bare Ge(100), with buckled dimers (p(2×2)) versus amorphous SiO2 with 4.1 OH per nm², initial uptake of PCl3 with no inhibitor, precursor at 10 Pa | transition-state theory on HSE06-D3(BJ)//r2SCAN+rVV10 (no better than guessing on published processes) (remark: r2SCAN+rVV10 missed its lab check on sticking probabilities; first steps on ideal surfaces, not a film's selectivity; one patch of a glass that a learned potential made; the slab has a lower form; this approach missed its lab check on selectivity; uptake on bare Ge may be too low) | log10 of the uptake rate on bare Ge over that on SiO2 (400 °C): 10.9